Simulation summary

## Co₂Na₇O₆ (space group No. 15)
DFT (PBE) results
Co spin magnetic moment ms: 2.35 μB

## Al₄B₁₄Ba₆O₃₃ (space group No. 2)
RPBE results
formation enthalpy: -2.61 eV per atom